Simulation summary

Within PBEsol, B1 InN ([110] axis strained uniaxially by +1.5%) is found to have a lowest q = 0 optical phonon frequency ν<sub>opt</sub> (minus sign if imaginary) of 246.3 cm⁻¹.
Within PBEsol, KRbLaYTe4 (P2/m) is found to have a lowest q = 0 optical phonon frequency ν<sub>opt</sub> (minus sign if imaginary) of 44.89 cm⁻¹.
Within MACE-MPA-0 (machine-learned potential), Ge2BiSbTe5 (Cm) is found to have a lowest q = 0 optical phonon frequency ν<sub>opt</sub> (minus sign if imaginary) of -79.90 cm⁻¹.
Within PBEsol, Cd<sub>2</sub>HgSe<sub>3</sub> (Cc) is found to have a lowest q = 0 optical phonon frequency ν<sub>opt</sub> (minus sign if imaginary) of 25.20 cm⁻¹.
Within r2SCAN, As<sub>2</sub>BGa (R3m) (under an applied pressure of 7.5 GPa) is found to have a lowest q = 0 optical phonon frequency ν<sub>opt</sub> (minus sign if imaginary) of 82.26 cm⁻¹.
Within PBEsol, HfNbN (Pmn21) is found to have a lowest q = 0 optical phonon frequency ν<sub>opt</sub> (minus sign if imaginary) of 131.1 cm⁻¹, a dimensionless electron–phonon coupling λ<sub>el</sub>-ph of 0.214 and an electronic mean free path at T = 300 K of 9.298 nm.
CuLaO (P4/nmm) (fixed LaAuO cell) was studied in SevenNet-0 (machine-learned potential), where its lowest q = 0 optical phonon frequency ν<sub>opt</sub> (minus sign if imaginary) equals -84.57 cm⁻¹.
Within BEEF-vdW, chalcopyrite CuInTe<sub>2</sub> is found to have a lowest q = 0 optical phonon frequency ν<sub>opt</sub> (minus sign if imaginary) of 45.89 cm⁻¹.
FNbO<sub>2</sub> (Imma) was studied in PBEsol, where its lowest q = 0 optical phonon frequency ν<sub>opt</sub> (minus sign if imaginary) equals -125.8 cm⁻¹, its mean high-frequency relative permittivity equals 5.150 and its long-wavelength refractive index n<sub>∞</sub> averaged over polarisation directions equals 2.269.
Within r2SCAN+D4, Al<sub>3</sub>InSb<sub>4</sub> (Pmm2) ([100] axis strained uniaxially by +1.6%) is found to have a lowest q = 0 optical phonon frequency ν<sub>opt</sub> (minus sign if imaginary) of 48.89 cm⁻¹, a mean high-frequency relative permittivity of 11.10 and a long-wavelength refractive index n<sub>∞</sub> averaged over polarisation directions of 3.331.
Cd<sub>3</sub>Se<sub>3</sub>TeZn (Pm) (ε<sub>biax</sub> = -2.4% in the (010) plane) was studied in PBEsol, where its lowest q = 0 optical phonon frequency ν<sub>opt</sub> (minus sign if imaginary) equals 31.14 cm⁻¹.
Within PBEsol, La<sub>2</sub>MgO<sub>6</sub>Si (C2/m) (fixed MgLa<sub>2</sub>TiO<sub>6</sub> cell) is found to have a lowest q = 0 optical phonon frequency ν<sub>opt</sub> (minus sign if imaginary) of 41.02 cm⁻¹, a mean high-frequency relative permittivity of 4.698 and a long-wavelength refractive index n<sub>∞</sub> averaged over polarisation directions of 2.167.
Hg<sub>3</sub>Se<sub>4</sub>Zn (Amm2) was studied in Stillinger-Weber (force field), where its lowest q = 0 optical phonon frequency ν<sub>opt</sub> (minus sign if imaginary) equals 47.99 cm⁻¹.
Cd<sub>2</sub>Li<sub>2</sub>Na<sub>2</sub>SSe<sub>3</sub> (C2) was studied in PET-MAD-S 1.6 (machine-learned potential), where its lowest q = 0 optical phonon frequency ν<sub>opt</sub> (minus sign if imaginary) equals -53.80 cm⁻¹.
Ag<sub>3</sub>PS<sub>4</sub> (Pmn2<sub>1</sub>) (ε<sub>biax</sub> = +1.5% in the (001) plane) was studied in r2SCAN, where its lowest q = 0 optical phonon frequency ν<sub>opt</sub> (minus sign if imaginary) equals 26.96 cm⁻¹.
AuPd<sub>2</sub>V (P4/mmm) was studied in rev-vdW-DF2, where its lowest q = 0 optical phonon frequency ν<sub>opt</sub> (minus sign if imaginary) equals 73.66 cm⁻¹.